First-principles data

Compound & System & Theory & Remark & Result \\
\hline
B1-MgO/B1-BeO (001) superlattice & alternating 3 and 1 cation planes, zero stress, space group P21 & GGA-PBEsol & not checked against measurements; functionals give different space groups & softest optical mode frequency at Γ (16 atoms per cell, LO-TO splitting not included) 179 1/cm; maximum optical phonon frequency at Γ (16-atom cell, LO–TO splitting neglected) 862 1/cm \\
rutile TiO2 with 2 Al for Ti and 1 O vacancy in 16 formula units & lowest arrangement found, (001) film at -2% biaxial strain, space group Cm & GGA-PBEsol & not checked against measurements; the rutile cell can't hold a distortion that may lower it & softest optical mode frequency at Γ (47 atoms per cell, LO-TO splitting not included) 25 1/cm; maximum optical phonon frequency at Γ (47-atom cell, LO–TO splitting neglected) 900 1/cm \\